DFT results

interstitial O near the interface of SiO2 on the polar faces of 4H-SiC, 0.6 Å into the amorphous SiO2 from interface 2, the C face, (000-1), of 4H-SiC against SiO2, bonded to 1 C + 2 Si at charge +2, bonded to 2 Si at charge -2
functional: r²SCAN
remark: one site in one model; a metastable level in HSE06; the same calculation in HSE06 missed its lab check
0/-1 CTL referenced to the 4H-SiC VBM: 2.46 eV
-1/-2 CTL referenced to the 4H-SiC VBM: 2.31 eV